Calculated properties

monoclinic HfO2 [P21/c], Se on O's site, on the O site with 3 Hf neighbours at a mean 2.08 Å, net spin 1 μB at charge +3 and 0 μB at charge +2 by r²SCAN + one-dimensional multiphonon theory with HSE06 coupling (remark: it has rearranged away from the named sites; one charge is never the lowest (negative U); the host also self-traps holes; other routes probably dominate; the repulsion is overstated; such values missed their lab check badly, and real capture can be far faster) → direct multiphonon hole capture cross-section at 300 K, charge state +2 1.4e-23 cm²